First-principles data

rhombohedral Pt3Se4 (R-3m, no. 166), N_i^0 defect, 28-site supercell; HSE03; density of states within about 0.4 eV of the Fermi level 0.320 states/eV per atom
Bi2Si3O9 (P63/m), V substituting for Bi, 1 in 4; DFT (r2SCAN); net spin moment of the cell 1.999 μB; largest spin moment on one atom 1.877 μB
orthorhombic PbCd3SSeTe2 (Fmmm, no. 69); PET-OMAD-S (machine-learned potential); energy of formation -0.4 eV per atom
rhombohedral Y5C (R-3m, no. 166), N_C defect, sublattice concentration 1/4; GAM; density of states within about 0.4 eV of the Fermi level 1.241 states/eV per atom
L12 Pb3U; PBEsol+SOC (remark: not the ground state; doubtful); net moment 0.4 μB per atom
tetragonal AuPtRhTi (I-4m2, no. 119); DFT-PBEsol; lowest optical phonon at the zone centre (negative if imaginary) 115.1 cm⁻¹
(100)-oriented orthorhombic Ir2TbB2 surface (Fddd, no. 70), film 4.4 angstroms in thickness; DFT-PBEsol; work function 4.3 eV
orthorhombic Zn2CuPd6 (Fmmm, no. 69), H_i^0 defect, 27-site supercell; DFT (r2SCAN); density of states within about 0.4 eV of the Fermi level 0.488 states/eV per atom
AlPS3Se (P1), Co substituting for Al, 1 in 6; hybrid DFT (HSE06); theoretical gap between filled and empty levels 1.026 eV; net spin moment of the cell 4 μB; largest spin moment on one atom 2.668 μB
(110)-oriented orthorhombic ZnSc3Mg surface (Cmcm, no. 63), film 9.1 angstroms in thickness; DFT-PBEsol; density of states within about 0.2 eV of the Fermi level 1.347 states/eV per atom
cubic In2NiPd (Fm-3m, no. 225); DFT (r2SCAN); lattice constant a 6.399 Å
zinc-blende Si0.5Ge0.5, Cu_Si defect, sublattice concentration 1/27; r2SCAN+rVV10 (remark: doubtful); net spin moment of the cell 0.249 μB; largest spin moment on one atom 0.029 μB